{"formula": "Si(100)-(2×1), with one NH2 and one H on each dimer, and every NH2 on the same side of the row", "case": "Ru atom (in O2Ru; bonded to 2 O, and to 3 Si of the surface) of reacted RuO4 (split into ORu (on Si) and 3 × O (on Si)), coverage 0.85 per nm²", "xc": "PBEsol ΔSCF on r2SCAN+rVV10 geometries", "remark": "not checked against measurements; other products may be lower; less sure, as electrons probably drifted into a level that the hole pulls down; less sure for a transition metal in a compound", "core-level Ru 3d5/2 binding-energy shift (relative to Ru bonded to 4 O in gaseous RuO4) [eV]": -11.38}